r2SCAN ΔSCF on r2SCAN+rVV10 geometries gives a surface Y atom (bonded to 6 O, and to O of the adsorbate; 1.5 Å below the adsorbate-free surface's top heavy atom) beside reacted acetic acid (split into C2H3O2 (on Y) and H (on O)) on hydroxylated bixbyite Y$_2$O$_3$(111) surface with 3.1 bridging OH groups per nm² (adsorbate coverage of 0.52 per nm²) (remark: its lab check passed, but had no case like this; other products may be lower; less sure for a transition metal in a compound) an Y 3d5/2 chemical shift referenced to the substrate's own Y 3d5/2 line of 0.50 eV, an Y 3d5/2 core-level shift excluding final-state screening, relative to the same line of the substrate of 0.50 eV and an Y 3d5/2 XPS shift due to final-state effects, measured from the substrate's own peak of 0.00 eV.